Calculated properties

amorphous Al2O3 with 7.2 OH per nm², reaction SiPh(OMe)3 → SiPh(OMe)2* + OMe* (SiPh(OMe)3 = trimethoxy(phenyl)silane), 2.22 nm² cell / HSE06-D3(BJ)//r²SCAN+rVV10 (remark: not checked against measurements; a product has no bond to the surface, and might desorb; one patch of a glass that a learned potential made; the slab has a lower form) / reaction energy before product desorption, relative to the separated reactants -1.23 eV
initially bare β-Si3N4(10-10), after replacing 1.5 N per nm² by 3 Cl each, removal of one surface atom as SiCl4(g), 1.32 nm² cell / rev-vdW-DF2//r²SCAN+rVV10 (remark: not checked against measurements; a rebuilt layer, which a real surface needn't reach; an upper bound) / removal energy of the most easily removed site found, with surface species providing any ligands 8.74 eV
thermal ALD, film: MoSi2, starting surface: tetragonal MoSi2(112), Si-terminated, pulse sequence: MoOCl4, Si2H6, doses: 10 Pa for 2 s then 100 Pa for 10 s, with 5 s purges / a mean-field microkinetic model on RPBE//rev-vdW-DF2 (worse than guessing on published processes) (remark: this model missed its lab check; some by-products' volatility is assumed; saturation is unsure, as dense layers rebuild the surface; etching; that may be false, as this functional puts deposition too far uphill; the amount may depend on the film's assumed reach; etching may be this functional's error) / net Mo deposition per ALD cycle at 300 °C -5.0 atoms/nm² / net Si deposition per ALD cycle at 300 °C -10 atoms/nm² / net Mo deposition per ALD cycle at 400 °C -5.0 atoms/nm² / net Si deposition per ALD cycle at 400 °C -10 atoms/nm²
free-standing (110) slab of tetragonal (P42/nmc) ZrO2 with 8 cation layers, 3.6 x 3.6 x 5.2 Å reference cell for hkl, uncovered surfaces / PBEsol on r²SCAN+rVV10 geometries (remark: not checked against measurements) / bulk energy of the parent phase with respect to monoclinic P21/c bulk 78.7 meV per cation
interstitial H at the metastable form of the coincidence interface of Al-terminated θ-CuAl2(001) with Ta-terminated WC-type TaN(0001), one solute atom per 1.08 nm², matched at 3:15 surface cells, rotated by 15°, TaN strained by 0.1% and -3.7% / r2SCAN (remark: not checked against measurements; an idealized interface, with no sites tried inside the TaN; the clean interface may be only metastable; the fracture surfaces are metastable; the host has moments that may be an artifact; the conductor would break within itself first) / surface segregation energy of an interstitial solute from bulk CuAl2 onto the CuAl2 fracture surface (< 0 when bound) -0.67 eV
the gas-phase dissociative electron attachment e⁻ + InMeF → InMe⁻ + F / ωB97M-V//ωB97X-D3(BJ) (remark: not checked against measurements) / Eth (thermochemical, 0 K) 3.54 eV
alpha-quartz SiO2 (#154), defect pair of a S-on-O substitution and the O vacancy, spin magnetic moments of 1 and 0 μB in charge states +1 and 0, respectively, metastable in charge state 0 / HISS (remark: one charge is never the lowest (negative U); this method missed its lab check) / (+/0) defect level above the top of the valence band 5.70 eV / donor ionization energy (+/0) 3.27 eV
the gas-phase dissociative ionization e⁻ + WCl3(OH) → WCl3 + OH⁺ + 2 e⁻ / ωB97M-V//ωB97X-D3(BJ) (remark: not checked against measurements) / Eth (thermochemical, 0 K) 17.14 eV
4H-SiC, defect pair of a P-on-Si substitution and H at an interstitial site, 4H polytype, charge 0, on the Si site with 4 C at 1.89 to 1.90 Å, atom: C with 3 Si at 1.90 to 1.91 Å and 1 P at 1.98 Å, 2.0 Å from the defect / HSE06 ΔSCF on r²SCAN geometries (remark: such values missed their lab check) / C 1s core-level shift relative to the same site in the perfect crystal 0.18 eV / C 1s binding energy minus its site-averaged value in the defect-free lattice 0.21 eV
the Σ5 (110)/(7-10)[001] asymmetric tilt grain boundary in diamond-cubic Si / r2SCAN / r_max of interstitial sites (site centre to nearest nucleus) 2.55 Å
CH3OH adsorbed on W(110) / rev-vdW-DF2 (remark: this method missed its lab check) / binding energy to the surface (negative if bound) -0.90 eV / formation energy referenced to gas-phase CH4, H2O and H2 0.27 eV
the gas-phase dissociative ionization e⁻ + SnMe3(SiH3) → SnMe2(SiH3) + CH3⁺ + 2 e⁻ / r²SCAN-D4//ωB97X-D3(BJ) (remark: not checked against measurements) / Eth (thermochemical, 0 K) 12.77 eV
initially bare amorphous InGaZnO4 slab with 1.7 O/nm² removed and 2 Cl added in place of each, removal of one surface atom as GaCl3(g), periodic surface cell, 1.16 nm² in area / HSE06//r²SCAN+rVV10 (remark: not checked against measurements; an upper bound; one patch of a glass that a learned potential made) / removal energy of the most easily removed site found, with surface species providing any ligands 4.94 eV
interstitial H near the interface of HfO2/SiO2 on Si(110), 0.1 Å into the amorphous SiO2 from interface 3, the second interface of SiO2 with HfO2, bonded to 1 O at charge +1, bonded to 2 Hf at charge -1 / HSE06 (remark: one site in one model; one charge is only metastable; this method missed its lab check) / ε(0/-1) − E_VBM, Si -0.24 eV / thermodynamic transition level (0/-1), energy below the conduction band minimum of Si 1.36 eV / (0/-1) charge transition level above the VBM of amorphous HfO2 2.35 eV / separation between the amorphous HfO2 conduction-band edge and the 0/-1 trap level, EC − Et 3.20 eV / (0/-1) charge transition level above the VBM of amorphous SiO2 3.01 eV / separation between the amorphous SiO2 conduction-band edge and the 0/-1 trap level, EC − Et 4.46 eV
Cl on O's site in amorphous Ga-Zn oxide (Ga:Zn = 1:5), at an O site originally bonded to Zn at 1.96 Å, Zn at 2.00 Å, Zn at 2.02 Å, Zn at 2.03 Å / HSE06 (relaxed in HSE06) (remark: a learned potential made the glass; not checked against measurements; one site in one model; the ion has left its site, so it's more like an interstitial near a neutral vacancy) / (+/−) defect level below the bottom of the conduction band -0.97 eV
reactant complex of the gas-phase ligand exchange Ni(acac)2 + AlCl3 → Ni(acac)Cl + Al(acac)Cl2, triplet; acac: acetylacetonate / ωB97X-D3(BJ) / r(Ni–O) of the scissile bond 1.99 Å / MBO of the Ni–O bond that breaks in the reaction 0.65 / r(Al–Cl) of the scissile bond 2.15 Å / MBO of the Al–Cl bond that breaks in the reaction 1.01 / Ni-Cl bond distance (bond that forms during the reaction) 2.67 Å / bond order (Mayer) of the Ni–Cl bond formed on going from reactants to products 0.24
clean (100)-oriented TiN surface, surface Ti atom (bonded to 5 N, and to Cl of the adsorbate; 0.1 Å below the adsorbate-free surface's top heavy atom; one of 2 alike) beside intact adsorbed SiH2Cl2, 0.86 nm⁻² coverage / r²SCAN ΔSCF on r²SCAN+rVV10 geometries (remark: its lab check passed, but had no case like this; its calibration, in a metal, may not carry over; at best metastable, as a reacted form is lower) / Ti 2p3/2 XPS peak position on a Fermi-referenced binding-energy scale calibrated with one measured line 454.72 eV
polar orthorhombic (Pca21) HfO2, (101) film at +1% biaxial strain, uniform polarization reversal with the polar and spacer layers swapping roles / LDA (remark: the same calculation in r2SCAN+rVV10 missed its lab check; real films switch at far lower fields) / Ec (intrinsic, max. path slope, forward) 21.4 MV/cm / intrinsic Ec from the steepest slope of the path (backward) 21.4 MV/cm
gas-phase reaction Hf(NMe2)3(NEt2) → Hf(NMe2)3 + NEt2 / ωB97M-V//PBE0-D3(BJ) (remark: not checked against measurements) / bond dissociation enthalpy (BDE) at 298 K 395.3 kJ/mol / ΔrG (298 K, 1 bar) 337 kJ/mol / ΔrG (500 K, 1 bar) 296 kJ/mol / ΔrG (700 K, 1 bar) 256 kJ/mol
SiO2 film on Si3N4, Si atom (bonded to 3 N at 1.76 to 1.80 Å and 1 Si at 2.42 Å; 1.6 Å from the defect's centre; 5.9 Å into the amorphous Si3N4 from the interface) at an N vacancy (charge +1; 4.6 Å into the amorphous Si3N4 from the interface) in a stack / PBEsol ΔSCF on HSE06 geometries (remark: atoms' shifts narrowly missed their lab check; one small model of the interface; the frozen core made Si's shifts 12% too large in test molecules) / Si 2p core-level shift with respect to the mean binding energy in the interior of a-Si3N4 without the defect -0.03 eV / ΔE_init(Si 2p) relative to the mean binding energy inside defect-free a-Si3N4 0.29 eV / Si 2p final-state shift, referenced to the mean peak position in the interior of the pristine amorphous Si3N4 -0.32 eV
gas-phase dissociative ionization e⁻ + SiMe3(vinyl) → SiMe2(vinyl)⁺ + CH3 + 2 e⁻ / B2GP-PLYP-D3(BJ)//ωB97X-D3(BJ) (remark: not checked against measurements) / Eth (thermochemical, 0 K) 9.85 eV
3C-SiC (F-43m) at a substitutional Bi doping level of 7.6×10²⁰/cm³ (1.56% of C sites), periodic dopants in the neutral charge state, lattice vectors of the r2SCAN-relaxed undoped host, spin-orbit effects omitted / TASK on r²SCAN geometries (remark: not checked against measurements; the valence band edge is ill-defined) / dopant-induced energy shift of the lowest-lying state split from the valence-band edge -0.165 eV / share of the valence-band-edge spectral weight in the lowest split level 71 % / energy shift upon doping of the second-lowest component of the split valence band maximum 0.592 eV / spectral weight of the second-lowest VBM-derived level 25 %
amorphous indium gallium zinc oxide with an atomic ratio of In:Ga:Zn = 2:2:1, O atom (bonded to 1 In and 2 Ga; 2.45 Å from the defect) at interstitial H (charge -1; as H on metal; nearest metals In at 1.7 Å, Ga at 2.5 Å, Ga at 2.6 Å, Zn at 3.2 Å and Ga at 3.3 Å) / r2SCAN (remark: not checked against measurements; a learned potential made the glass; usually not the lowest form at this charge; includes a lasting rearrangement of the glass; without the cell's charged background, about 0.2 eV higher per unit of positive charge; with the core hole its sign may differ) / O 1s BE shift (initial state only) vs. mean O BE of the defect-free film 0.17 eV / initial-state contribution to the O 1s binding energy shift, referenced to the same atom with no defect present -0.02 eV
the reaction SiF3N(CH3)2* → N(CH3)2* + SiF3* on Si-terminated PtSi(011) (axes b < a < c) / optB88-vdW//rev-vdW-DF2 (remark: not checked against measurements) / ΔrE for separately adsorbed species -0.80 eV
NiSi (Pnma), MnP-type structure, axes b < a < c, in biaxial tension in (100), equal strains in the plane, free along its normal / r2SCAN (remark: not checked against measurements; not well converged with the k-mesh, so an early peak may not be real) / first-peak true stress of the perfect crystal in biaxial tension 12.9 GPa / in-plane equibiaxial strain ΔL/L0 at the stress peak 6.7 % / σ_ideal/M_biaxial 0.043
adlayer of atomic N on Al-terminated γ-TiAl(110), slab area 1.37 × 10⁻¹⁴ cm² per cell / rev-vdW-DF2 (remark: lies above a mixture of thinner and denser layers in rev-vdW-DF2) / Φ(θ = 4.4 nm⁻²) 4.11 eV
formation of 2 NH2* from N2H4* on Rh(111) with acac preadsorbed at an areal density of 1.3 nm⁻², 1.57 nm² cell, acac: acetylacetonate / r²SCAN+rVV10//rev-vdW-DF2 (remark: the same calculation in rev-vdW-DF2 missed its lab check on clean surfaces' barriers; the slab's lower magnetic state isn't used) / activation energy from the adsorbed reactant 0.61 eV / Ea,rev (from separately adsorbed products) 1.84 eV
perfect crystal of fcc Cu, uniaxial extension normal to (210), 0 K, transverse dimensions held constant, no shearing, minimal periodic cell forbids slip, + = tension / PBEsol / stress along the loading direction at 33.75% strain 23.6 GPa / stress along the loading direction at 34.5% strain 23.5 GPa / stress along the loading direction at 36% strain 23.5 GPa / stress along the loading direction at 39% strain 23.4 GPa / stress along the loading direction at 42% strain 23.3 GPa
CH3C(C)CCCH3* → 2 CH3CC* on Ru(10-11) / optB88-vdW//rev-vdW-DF2 (remark: not checked against measurements) / ΔrE for separately adsorbed species -0.37 eV
amorphous Ga-Zn oxide (Ga:Zn = 2:1), O atom (neighbours Ga at 1.80 Å (which has 4 O), Ga at 1.90 Å (6 O), Zn at 1.99 Å (4 O)), defect-free, quenched sample 2 / r2SCAN (remark: not checked against measurements; a learned potential made the glass) / O 1s BE shift (initial state only) vs. mean O BE of the defect-free film -0.57 eV
rhombohedral Sb2Te3 (R-3m), Cu on Sb's site / r²SCAN+rVV10 with HSE06 band edges (remark: a further charge may be stable; this method missed its lab check) / maximum stable charge state, q_max 0.00 e / lowest stable defect charge state -2 e
dissociative attachment of a free electron to InOF (gas phase, products InO⁻ and F) / PBE0-D3(BJ)//ωB97X-D3(BJ) (remark: not checked against measurements) / Eth (thermochemical, 0 K) 1.76 eV